DFT results

| Formula | Space group | System | Theory | Result |
|---|---|---|---|---|
| eulytine (Bi4Si3O12) | - | (110) surface plane | r2SCAN | VBM depth below vacuum 6.50 eV |
| CaCdSi2P4 | C2 | - | r2SCAN+rVV10 | magnetic moment 0.00 μB/atom |
| HfRh3Ge2 | P63/mmc | - | r2SCAN | ΔEf -0.79 eV atom⁻¹ |
| La3CuSn2 | Pnma | (201) surface plane | r2SCAN+rVV10 | surface energy 1.04 J/m^2 |